Computed values

1. Tl2CaMn2Te4 (space group C2/m, monoclinic): PBEsol atomic volume 30.2 Å³/atom
2. Pt3Co3Al2 (space group Pmmm): PET-OMat-S (machine-learned potential) G_VRH 70.18 GPa, VRH Young's modulus 185.8 GPa, Poisson's ratio (Voigt–Reuss–Hill average) 0.324, polycrystalline longitudinal sound velocity 4.616 km/s, shear sound speed (polycrystalline) 2.355 km/s, Debye temperature from elastic constants 330.9 K